monoclinic HfO2 (P21/c), N on O's site next to interstitial Cu, charge +1, spin 1/2, on the O site with 3 Hf at a mean 2.08 Å, about C1 symmetry, nucleus: O with 1 Cu at 1.95 Å and 3 Hf at 2.15 to 2.19 Å, 1.95 Å from the atom with the most spin, mean of 2 alike
functional: DFT-HSE06
l = 1 component of the spin population in the atom's PAW sphere: 0.084 electrons